Computed values

Within WC, FeBe3 (space group P4/mmm) (+1.6% uniaxial strain along [110], other dimensions held) (remark: not the ground state) is found to have a net magnetization of 0.0 μB/atom.